Ge–O bond cleavage in Ge(OH)3-OSiH3 (a cluster model of SiGe oxide) by aqueous HF2⁻, associative pathway, 2 additional explicit waters, etchant concentration 1 mol/L by r2SCAN-D4/SMD//B3LYP-D4 (remark: this method missed its lab check) => Gibbs free energy of the reactant complex relative to the separated reactants at 25 °C -2.2 kJ/mol, Gibbs free energy change at 25 °C from the separated reactants to transition state 1 (Ge-F bond-forming step) 14.6 kJ/mol, Gibbs free energy of the intermediate (adduct) relative to the separated reactants at 25 °C 1.4 kJ/mol, free energy of the second transition state (Ge–O bond breaking and hydrogen transfer) with respect to the isolated reactants at 25 °C 29.9 kJ/mol, relative free energy of the product complex (PC) at 25 °C, with the sum of the isolated reactants set to zero -16.4 kJ/mol
aqueous oxidation of the Si-H bond of Si(OSiH3)2(SiH3)-H (a cluster model of silicon's native oxide) by ClO⁻, multistep oxidation in 1 M etchant with 3 extra explicit solvent waters by PBE0-D3(BJ)/SMD//B3LYP-D4 (remark: this method missed its lab check) => Gibbs free energy of the reactant complex relative to the separated reactants at 25 °C 39.7 kJ/mol, Gibbs free energy of the intermediate (adduct) relative to the separated reactants at 25 °C 23.3 kJ/mol, relative free energy of the second TS (reference: separated reactants), H–O bond forming as the Si–H and O–Cl bonds break, 25 °C 57.0 kJ/mol, relative free energy of the product complex (PC) at 25 °C, with the sum of the isolated reactants set to zero -402.8 kJ/mol
the aqueous oxidation of the Si-Si bond of Si(SiH3)3-SiH3 (a cluster model of silicon) by H2O2 with F⁻, 3 further explicit waters, etchant at 1 mol/L, its parts already together, multistep oxidation by r2SCAN-D4/SMD//B3LYP-D4 (remark: this method missed its lab check) => Gibbs free energy of the reactant complex relative to the separated reactants at 25 °C 23.3 kJ/mol, intermediate-state free energy ΔG measured from the separate reactants at 25 °C (bond ruptured, nothing bound in its place) 42.6 kJ/mol, Gibbs energy of the second transition state relative to the separated reactants (2 Si-O bonds form, O-O breaks and H transfer, 25 °C) 64.9 kJ/mol, relative free energy of the product complex (PC) at 25 °C, with the sum of the isolated reactants set to zero -436.6 kJ/mol
the aqueous cleavage of the Si-O bond of Si(OH)F2-OSiH3 (a cluster model of SiO2) by H3PO4, no further explicit waters, etchant at 1 mol/L, associative path by DLPNO-CCSD(T)/CBS//B3LYP-D4 plus ωB97M-V/SMD solvation (remark: this method missed its lab check) => Gibbs free energy of the reactant complex relative to the separated reactants at 25 °C 16.9 kJ/mol, Gibbs free energy change at 25 °C from the separated reactants to transition state 1 (Si-O bond-forming step) 35.2 kJ/mol, free energy of intermediate 1 (adduct) at 25 °C with respect to the separated reactants 31.5 kJ/mol, relative Gibbs energy of TS2 (hydrogen transfer, 25 °C, separated reactants as zero) 62.8 kJ/mol, ΔG of the second intermediate vs. separated reactants (adduct, 25 °C) 56.1 kJ/mol, relative Gibbs energy of TS3 (Si-O scission, 25 °C, separated reactants = 0) 59.1 kJ/mol
wet-etch step in which aqueous HF and H3O⁺ together break the Ge-O bond of the SiGe oxide model Ge(OH)F2-OSiH3, associative mechanism, 3 additional explicit waters, preformed etchant complex at 1 mol/L by PBE0-D3(BJ)/SMD//B3LYP-D4 (remark: this method missed its lab check) => Gibbs free energy of the reactant complex relative to the separated reactants at 25 °C 25.0 kJ/mol, free energy of intermediate 1 (adduct) at 25 °C with respect to the separated reactants 10.0 kJ/mol, G_rel of the second TS (H transfer and Ge–O bond formation, 25 °C, zero at the isolated reactants) 32.5 kJ/mol, ΔG of the second intermediate vs. separated reactants (adduct, 25 °C) -1.0 kJ/mol, ΔG(separated reactants → adduct IM3) at 25 °C 7.6 kJ/mol, free energy of the Ge–O bond-breaking transition state TS4 relative to the isolated reactants at 25 °C 37.7 kJ/mol
Si-Ge bond oxidation in SiGe (modeled as a SiF3-Ge(GeH3)3 cluster) by peracetic acid (PAA) in aqueous solution, multistep oxidation in 1 M etchant with 3 extra explicit solvent waters by PBE0-D3(BJ)/SMD//B3LYP-D4 (remark: this method missed its lab check) => Gibbs free energy of the reactant complex relative to the separated reactants at 25 °C 31.1 kJ/mol, activation free energy ΔG‡ from the isolated reactants to TS1 at 25 °C (H transfer with formation of the Si-O bond) 39.3 kJ/mol, free energy of intermediate 1 (adduct) at 25 °C with respect to the separated reactants 26.3 kJ/mol, G(TS2) − ΣG(isolated reactants) for the Si–O bond-forming step at 25 °C 56.0 kJ/mol, ΔG of the second intermediate vs. separated reactants (adduct, 25 °C) 25.6 kJ/mol, Gibbs energy of the third transition state relative to the separated reactants (Ge-O forms, Si-Ge breaks and O-O breaks, 25 °C) 37.1 kJ/mol
aqueous oxidation of the Si-H bond of Si(CH3)3-H (a cluster model of hydrogen-rich SiC or SiCO) by HO2⁻, multistep oxidation in 1 M etchant with 3 extra explicit solvent waters by LC-ωPBE-D3(BJ)/SMD//B3LYP-D4 (remark: this method missed its lab check) => Gibbs free energy of the reactant complex relative to the separated reactants at 25 °C 17.0 kJ/mol, activation free energy ΔG‡ from the isolated reactants to TS1 at 25 °C (H transfer with formation of the Si-O bond) 107.4 kJ/mol, free energy of intermediate 1 (adduct) at 25 °C with respect to the separated reactants 97.2 kJ/mol, ΔG‡(TS2) with respect to the separated reactants for Si–H bond scission at 25 °C 102.0 kJ/mol, ΔG of the second intermediate vs. separated reactants (bond broken, new group bound to the center, 25 °C) 41.2 kJ/mol, G_rel(TS3) referenced to separated reactants, H-O bond making and O-O bond breaking, 25 °C 135.8 kJ/mol
breaking of the Si–N bond by an aqueous H2PO4⁻ ion in a Si(OSiH3)3-NHSiH3 cluster representing silicon oxynitride, associative pathway, 3 additional explicit waters, etchant concentration 1 mol/L by ωB97M-V/SMD//B3LYP-D4 (remark: this method missed its lab check) => Gibbs free energy of the reactant complex relative to the separated reactants at 25 °C 27.6 kJ/mol, Gibbs free energy change at 25 °C from the separated reactants to transition state 1 (Si-O bond-forming step) 40.2 kJ/mol, free energy of intermediate 1 (adduct) at 25 °C with respect to the separated reactants 33.4 kJ/mol, relative Gibbs energy of TS2 (2 H transfers, 25 °C, separated reactants = 0) 65.3 kJ/mol, ΔG of the second intermediate vs. separated reactants (adduct, 25 °C) 13.4 kJ/mol, relative Gibbs energy of TS3 (Si-N scission, 25 °C, separated reactants = 0) 21.4 kJ/mol
the aqueous cleavage of the Si-O bond of Si(OSiH3)F2-OSiH3 (a cluster model of SiO2) by acid hydrolysis with H3O⁺, 1 further explicit water, etchant at 1 mol/L, associative path by ωB97M-V/C-PCM//B3LYP-D4 (remark: this method missed its lab check; with so few waters the separated reactants lie too high, so the etchant seems too reactive) => Gibbs free energy of the reactant complex relative to the separated reactants at 25 °C 48.4 kJ/mol, free energy of intermediate 1 (adduct) at 25 °C with respect to the separated reactants 89.9 kJ/mol, relative Gibbs energy of TS2 (hydrogen transfer, 25 °C, separated reactants as zero) 112.9 kJ/mol, ΔG of the second intermediate vs. separated reactants (adduct, 25 °C) 81.4 kJ/mol, ΔG(separated reactants → adduct IM3) at 25 °C 84.3 kJ/mol, Gibbs free energy of TS3 (H transfer) relative to the separated reactants at 25 °C 100.2 kJ/mol
the aqueous cleavage of the Si-O bond of Si(OH)3-OSn(OH)3 (a cluster model of a silicate of Sn) by H3PO4, 3 further explicit waters, etchant at 1 mol/L, associative path by LC-ωPBE-D3(BJ)/SMD//B3LYP-D4 (remark: this method missed its lab check; includes the metal's uptake of water; the metal may hold too few waters; forms with a further bridge, which can be much lower, were left out) => Gibbs free energy of the reactant complex relative to the separated reactants at 25 °C -46.5 kJ/mol, free energy of intermediate 1 (adduct) at 25 °C with respect to the separated reactants -18.4 kJ/mol, ΔG(separated reactants → adduct IM3) at 25 °C -5.5 kJ/mol
Si-H bond oxidation by H2O2 in aqueous solution (Si cluster model Si(SiH3)3-H), multistep oxidation in 1 M etchant with 4 extra explicit solvent waters by PBE0-D3(BJ)/SMD//B3LYP-D4 (remark: this method missed its lab check) => Gibbs free energy of the reactant complex relative to the separated reactants at 25 °C 28.0 kJ/mol, activation free energy ΔG‡ from the isolated reactants to TS1 at 25 °C (H transfer with formation of the Si-O bond) 106.8 kJ/mol, Gibbs free energy of the intermediate (adduct) relative to the separated reactants at 25 °C 101.7 kJ/mol, G_rel of TS2 (H–O formation, Si–H and O–O scission, 25 °C, zero at isolated reactants) 131.2 kJ/mol, relative free energy of the product complex (PC) at 25 °C, with the sum of the isolated reactants set to zero -376.4 kJ/mol
aqueous oxidation of the Ge-H bond of Ge(GeH3)3-H (a cluster model of germanium) by peracetic acid with HF, 3 extra explicit H2O, preassociated etchant at 1 mol/L, concerted oxidation by PBE0-D3(BJ)/SMD//B3LYP-D4 (remark: this method missed its lab check) => Gibbs free energy of the reactant complex relative to the separated reactants at 25 °C 17.6 kJ/mol, ΔG‡ relative to separated reactants (Ge-O and H-O forming, Ge-H and O-O breaking, 25 °C) 86.9 kJ/mol, relative free energy of the product complex (PC) at 25 °C, with the sum of the isolated reactants set to zero -342.5 kJ/mol
the aqueous oxidation of the Si-Si bond of Si(OH)-Si at a corner of a ten-atom cage cut from silicon and capped with H, as on a (111) face (a cluster model of silicon) by ClO⁻, 3 further explicit waters, etchant at 1 mol/L, one-step oxidation by r2SCAN-D4/SMD//B3LYP-D4 (remark: this method missed its lab check) => Gibbs free energy of the reactant complex relative to the separated reactants at 25 °C 7.7 kJ/mol, Gibbs energy of the transition state relative to the separated reactants (2 Si-O bonds form, Si-Si breaks and O-Cl breaks, 25 °C) 35.4 kJ/mol, relative free energy of the product complex (PC) at 25 °C, with the sum of the isolated reactants set to zero -451.6 kJ/mol
Si–N bond-breaking reaction between OH⁻ and a cluster mimicking silicon nitride (SiF3-N(SiH3)2) under aqueous conditions, no additional explicit waters, 1 M etchant, associative pathway by LC-ωPBE-D3(BJ)/SMD//B3LYP-D4 (remark: this method missed its lab check; with so few waters the separated reactants lie too high, so the etchant seems too reactive) => Gibbs free energy of the reactant complex relative to the separated reactants at 25 °C 18.0 kJ/mol, Gibbs free energy of the intermediate (adduct) relative to the separated reactants at 25 °C -134.8 kJ/mol, free energy of the second transition state (Si–N bond breaking and hydrogen transfer) with respect to the isolated reactants at 25 °C -28.1 kJ/mol, relative free energy of the product complex (PC) at 25 °C, with the sum of the isolated reactants set to zero -106.8 kJ/mol
aqueous-phase rupture of the Si–O linkage by HF in gallium silicate modeled as the cluster SiF3-OGa(OH)2(H2O), associative pathway, 3 additional explicit waters, etchant concentration 1 mol/L by r2SCAN-D4/SMD//B3LYP-D4 (remark: this method missed its lab check; includes the metal's uptake of water; the metal may hold too few waters; forms with a further bridge, which can be much lower, were left out) => Gibbs free energy of the reactant complex relative to the separated reactants at 25 °C -20.1 kJ/mol, Gibbs free energy change at 25 °C from the separated reactants to transition state 1 (Si-F bond-forming step) -5.4 kJ/mol, free energy of intermediate 1 (adduct) at 25 °C with respect to the separated reactants -29.4 kJ/mol, relative Gibbs energy of TS2 (hydrogen transfer, 25 °C, separated reactants as zero) -27.5 kJ/mol, ΔG of the second intermediate vs. separated reactants (adduct, 25 °C) -27.1 kJ/mol, free-energy change at 25 °C on going from the isolated reactants to the third transition state (formation of the Si-O bond) -5.0 kJ/mol
Ti-O bond breaking by acid hydrolysis (H3O⁺, aqueous) in the Ti(OH)3-OTi(OH)3 cluster model of TiO2, etchant 1 mol dm⁻³, 1 additional explicit solvent water, hydrolytic cleavage by LC-ωPBE-D3(BJ)/SMD//B3LYP-D4 (remark: this method missed its lab check; includes the metal's uptake of water; the metal may hold too few waters; with so few waters the separated reactants lie too high, so the etchant seems too reactive; forms with a further bridge, which can be much lower, were left out) => Gibbs free energy of the reactant complex relative to the separated reactants at 25 °C -21.8 kJ/mol, ΔG‡ (Ti–O cleavage, 25 °C, vs. separated reactants) 22.8 kJ/mol, relative free energy of the product complex (PC) at 25 °C, with the sum of the isolated reactants set to zero 11.8 kJ/mol
aqueous reaction of HF2⁻ with [In(OH)3-OSi(OH)3]⁻ (a cluster representing a silicate of In) that breaks the In–O bond, 3 additional explicit waters, etchant concentration 1 mol/L, via initial coordination of the entering group to the metal by ωB97M-V/SMD//B3LYP-D4 (remark: this method missed its lab check; continuum solvation is poor at so high a charge; includes the metal's uptake of water; the metal may hold too few waters; forms with a further bridge, which can be much lower, were left out) => Gibbs free energy of the reactant complex relative to the separated reactants at 25 °C -18.1 kJ/mol, Gibbs free energy change at 25 °C from the separated reactants to transition state 1 (In-F bond-forming step) 1.6 kJ/mol, relative free energy ΔG of IM1 at 25 °C (bond still intact, new ligand other than water at the metal centre, separated reactants taken as zero) -23.7 kJ/mol, Gibbs free energy of the third transition state (In–O cleavage with 2 H transfers) relative to the separated reactants at 25 °C -3.9 kJ/mol
aqueous hydrolysis of the silicon model compound SiH(SiH3)2-SiH3 at the Si-Si bond, direct path (no adduct), 1 extra explicit water, pure water by r2SCAN-D4/SMD//B3LYP-D4 (remark: this method missed its lab check) => Gibbs free energy of the reactant complex relative to the separated reactants at 25 °C 18.8 kJ/mol, relative free energy of the product complex (PC) at 25 °C, with the sum of the isolated reactants set to zero -23.5 kJ/mol
H3PO4-mediated Si–O bond scission in the SiO2 model cluster Si(OH)3-OSi(OH)3 in water, associative pathway, 3 additional explicit waters, etchant concentration 1 mol/L by LC-ωPBE-D3(BJ)/SMD//B3LYP-D4 (remark: this method missed its lab check) => Gibbs free energy of the reactant complex relative to the separated reactants at 25 °C 5.5 kJ/mol
H3PO4-induced splitting of the Si–N bond in a water-solvated silicon nitride cluster (Si(OH)3-N(SiH3)2), associative pathway, 3 additional explicit waters, etchant concentration 1 mol/L by PBE0-D3(BJ)/SMD//B3LYP-D4 (remark: this method missed its lab check) => Gibbs free energy of the reactant complex relative to the separated reactants at 25 °C 8.7 kJ/mol
aqueous cleavage of the Si-O bond of Si-OH at a corner of the cube Si8O12, whose other corners bear H (a cluster model of SiO2) by HF2⁻, associative pathway, 3 additional explicit waters, etchant concentration 1 mol/L by ωB97M-V/SMD//B3LYP-D4 (remark: this method missed its lab check) => Gibbs free energy of the reactant complex relative to the separated reactants at 25 °C 25.3 kJ/mol, Gibbs free energy change at 25 °C from the separated reactants to transition state 1 (Si-F bond-forming step) 52.3 kJ/mol, free energy of intermediate 1 (adduct) at 25 °C with respect to the separated reactants 34.9 kJ/mol, relative Gibbs energy of TS2 (2 H transfers, 25 °C, separated reactants = 0) 57.6 kJ/mol, ΔG of the second intermediate vs. separated reactants (adduct, 25 °C) 44.0 kJ/mol, relative Gibbs energy of TS3 (Si-O scission, 25 °C, separated reactants = 0) 53.2 kJ/mol
H2SO4-facilitated splitting of the Si–N linkage of Si(NH2)2F-NHSiH3 (a molecular model of silicon nitride) by water in aqueous media, associative mechanism, 3 additional explicit waters, preformed etchant complex at 1 mol/L by ωB97M-V/SMD//B3LYP-D4 (remark: this method missed its lab check) => Gibbs free energy of the reactant complex relative to the separated reactants at 25 °C -6.6 kJ/mol, Gibbs free energy change at 25 °C from the separated reactants to transition state 1 (Si-O bond-forming step) 3.1 kJ/mol
the aqueous cleavage of the Si-C bond of SiF3-C6H5 (a cluster model of a low-k film, as made or after a plasma) by water, 3 further explicit waters, in pure water, associative path by PBE0-D3(BJ)/SMD//B3LYP-D4 (remark: this method missed its lab check) => Gibbs free energy of the reactant complex relative to the separated reactants at 25 °C 23.0 kJ/mol, Gibbs free energy change at 25 °C from the separated reactants to transition state 1 (Si-O bond-forming step) 30.8 kJ/mol, Gibbs free energy of the intermediate (adduct) relative to the separated reactants at 25 °C 19.0 kJ/mol, ΔG‡ of TS2 for Si–C cleavage with 3 H transfers at 25 °C, measured from the separated reactants 116.1 kJ/mol, relative free energy of the product complex (PC) at 25 °C, with the sum of the isolated reactants set to zero -69.8 kJ/mol
the aqueous oxidation of the Si-Si bond of Si(OH)F-Si on an edge of a ten-atom cage cut from silicon and capped with H, as on a (100) face (a cluster model of silicon) by H2O2 with NH3, 3 further explicit waters, etchant at 1 mol/L, its parts already together, multistep oxidation by r2SCAN-D4/SMD//B3LYP-D4 (remark: this method missed its lab check) => Gibbs free energy of the reactant complex relative to the separated reactants at 25 °C -1.0 kJ/mol, activation free energy ΔG‡ from the isolated reactants to TS1 at 25 °C (H transfer with formation of the Si-O bond) 37.6 kJ/mol, Gibbs free energy of the intermediate (adduct) relative to the separated reactants at 25 °C -1.8 kJ/mol, Gibbs free energy of TS2 (Si–O formation, Si–Si and O–O cleavage, H transfer) relative to the separated reactants at 25 °C -15.3 kJ/mol, relative free energy of the product complex (PC) at 25 °C, with the sum of the isolated reactants set to zero -511.5 kJ/mol